Computed values

At the rev-vdW-DF2 level, an ordered monolayer of the carboxylic acid C13H26O2 (R-COOH → RCOO* + H*, R = dodecyl, H* on a surface anion) on bare wurtzite ZnO(10-10) (3.98 molecules per nm², 2 per cell) (remark: this kind of calculation missed its lab check; such tilts were far too large) shows a mean tilt of the tails from the surface normal of 46.5 degrees.

At the rev-vdW-DF2 level, an ordered monolayer of the sulfonic acid C12H26O3S (R-SO3H → RSO3* + H*, R = dodecyl, H* on a surface anion) on bare hex-La₂O₃(0001) (4.99 molecules per nm², 2 per cell) (remark: this kind of calculation missed its lab check; such tilts were far too large; includes a rearrangement of the surface) shows a mean tilt of the tails from the surface normal of 40.5 degrees.

According to rev-vdW-DF2, an ordered monolayer of the phosphonic acid C6H2F5O3P (R-PO(OH)2 → RPO3H* + H*, R = pentafluorophenyl, H* on a surface anion) on bare AlN(10-10) (3.24 molecules per nm², 2 per cell) (remark: this kind of calculation missed its lab check; such tilts were far too large; protons moved, so the layer isn't quite the equation's product) has a mean tilt of the tails from the surface normal of 37 degrees.

At the rev-vdW-DF2 level, an ordered monolayer of the phosphonic acid C12H27O3P (R-PO(OH)2 → RPO3H* + ½ H2, R = dodecyl) on clean aluminum (111) surface (4.15 molecules per nm², 2 per cell) (remark: this kind of calculation missed its lab check; such tilts were far too large) shows a mean tilt of the tails from the surface normal of 42 degrees.

According to rev-vdW-DF2, an ordered monolayer of the phosphonic acid C4H11O3P (R-PO(OH)2 → RPO3* + H2, R = butyl) on clean tantalum (110) surface (3.72 molecules per nm², 2 per cell) (remark: this kind of calculation missed its lab check; such tilts were far too large) has a mean tilt of the tails from the surface normal of 57.5 degrees.

According to rev-vdW-DF2, an ordered monolayer of the sulfonic acid C6H6O3S (R-SO3H → RSO3* + H*, R = phenyl, H* on a surface anion) on clean (-111) surface of monoclinic ZrO₂ (4.51 molecules per nm², 2 per cell) (remark: this kind of calculation missed its lab check; such tilts were far too large) has a mean tilt of the tails from the surface normal of 21.5 degrees.

At the rev-vdW-DF2 level, an ordered monolayer of the phosphonic acid C4H11O3P (R-PO(OH)2 → RPO3* + H2, R = butyl) on clean rhodium (111) surface (4.6 molecules per nm², 2 per cell) (remark: this kind of calculation missed its lab check; such tilts were far too large) shows a mean tilt of the tails from the surface normal of 41.5 degrees.

At the rev-vdW-DF2 level, an ordered monolayer of the alkyne C12H5F17 (R-C≡CH → RCC* + ½ H2, R = 1H,1H,2H,2H-perfluorodecyl) on bare TiN(100) (3.2 molecules per nm², 2 per cell) (remark: this kind of calculation missed its lab check; such tilts were far too large) shows a mean tilt of the tails from the surface normal of 37 degrees.